compound  symmetry  theory  bulk modulus B [GPa]
Y2RuZn6  P-3m1  DFT-r2SCAN  95
Sr2Pd2Ga3  C2/m  DFT-r2SCAN  49
CaB2C6  Fmm2  DFT-r2SCAN  139
Pt3Cu7  C2/m  DFT-r2SCAN  195
D019 MoCo3  -  DFT-r2SCAN  231
TaMnRuGe  F-43m  DFT-r2SCAN  258
CuAg9  P4/mmm  DFT-r2SCAN  107
CdBeTe2  Pmc2_1  r2SCAN+rVV10  50
TiRh2Pt  P4/mmm  DFT-r2SCAN  259
K4Ti3S14  C2/c  DFT-r2SCAN  20
ordered RuSe0.5S1.5  P2_1  DFT-r2SCAN  172
BaPt4Ga6  P-6m2  DFT-r2SCAN  126
Ta2WB2  P4/mbm  DFT-r2SCAN  306
SrNiSn2Ge  I4mm  DFT-r2SCAN  70
NbVCo  Imma  DFT-r2SCAN  203
LiAuF6  R-3  DFT-r2SCAN  26